When the etch step (*O)2SiF2 + Cl2(g) → (*O)SiClF2 + *OCl (Cl2 breaking the Si-O back bond) on low-quartz SiO2 (0001) surface covered with geminal silanols at 9.7 OH groups per nm² (periodic slab with a lateral area of 1.44 nm²) is calculated with transition-state theory on HSE06-D3(BJ)//r2SCAN+rVV10 (remark: r2SCAN+rVV10 missed its lab check on barriers; a lower path may exist), the log10 of the elementary-step rate per free surface site in s⁻¹ from the gas at p = 1 Torr and T = 25 °C is -44.6, the log10 of the elementary-step rate per free surface site in s⁻¹ from the gas at p = 1 Torr and T = 250 °C is -24.7, the log10 of the elementary-step rate per free surface site in s⁻¹ from the gas at p = 1 Torr and T = 600 °C is -14.0, the log₁₀[k(25 °C)/s⁻¹] for reaction from the adsorbed complex is -39.8, the log₁₀[k(250 °C)/s⁻¹] for reaction from the adsorbed complex is -17.9 and the log₁₀[k(600 °C)/s⁻¹] for reaction from the adsorbed complex is -6.3. We ran ωB97X-D3(BJ) on gaseous Au(OH) (name: hydroxogold) and found that its R_Au–O is 1.961 Å. We ran HSE06 on r2SCAN+rVV10 geometries on a T-phase (P42/nmc) Hf0.5Zr0.5O2 (001) film with 6 layers of metal ions and vacuum on both sides (indexed on a 3.6 × 3.6 × 5.2 Å cell, Hf and Zr in alternate planes, at +1.5% biaxial strain, bare, held to its symmetry) (remark: not checked against measurements; keeps its phase only while its symmetry is held; the k-mesh can miss a band edge) and found that its depth of the bulk conduction band minimum below the mean vacuum level of the two faces is 3.11 eV. We ran ωB97M-V//ωB97X-D3(BJ) on gaseous CF3CF(CF2)CN (remark: not checked against measurements) and found that its adiabatic ionization energy is 9.13 eV. When W_3 on TiN(111) with the next N plane completely substituted by F (non-reacted adsorption configuration) is calculated with GGA-PBEsol (remark: the same calculation in r2SCAN+rVV10 missed its lab check; rests on an intact structure that is metastable against reacting with the surface; an idealized termination), the energy of the heaped or upright form less the flat-lying form is -0.12 eV. When Au in Fm-3m (in shear on (110) along [001], other stresses relaxed) is calculated with r²SCAN, the lowest vibrational frequency of a small supercell strained 7% in shear (rigid translations removed, imaginary shown as negative) is 1.09 THz. When intact adsorbed TaF5 on Rh(111) (clean surface) (adsorbate coverage of 1.01 per nm²) is calculated with r2SCAN on r2SCAN+rVV10 geometries, the post-adsorption work function φ is 6.02 eV. We ran HSE on Zn-site As (As_{Zn}) in IGZO (ZnInGaO4) in No. 160 (ordered model, q = +1) (remark: its small supercell probably lowers the symmetry) and found that its minimum principal value of the onsite force-constant tensor Φii of the arsenic atom is 19.6 eV/Å², its middle eigenvalue of the on-site force-constant matrix of As is 20.6 eV/Å² and its As self-force constant along the stiffest principal axis is 23.9 eV/Å².